With LDA, we obtain for Zr6AlGaN2 (Amm2) (remark: doubtful: it includes the strain energy of another functional's geometry) an energy of mixing ΔE_mix (reference states: Zr3AlN and Zr3GaN, both in space group Cmcm) of 0.273 meV per atom.